DFT results

With DFT-r2SCAN, we obtain for a neutral germanium vacancy defect (site 2 of 5) in Ba₇Al₄Ge₉ (Fmm2) (relative to the pure elements, supercell of 40 atoms) a formation energy of 1.7 eV.
Calculations on a neutral interstitial copper atom in ordered ZnS₀.₂₅Se₀.₇₅ (P3m1) (relative to the pure elements, supercell of 32 atoms) with DFT-HSE06 (remark: doubtful: it includes the strain energy of another functional's geometry) yield a formation energy of 2.8 eV.
Calculations on a neutral interstitial oxygen atom in TaCr₃Al₂C₂ (P3m1) (relative to the pure elements, supercell of 32 atoms) with DFT-r2SCAN yield a formation energy of -2.3 eV.
Calculations on a neutral silver vacancy defect (11-fold site) in TiAg₂Cu₃Al₄ (Cm) (relative to the pure elements, supercell of 30 atoms) with DFT-PBEsol yield a formation energy of 0.6 eV.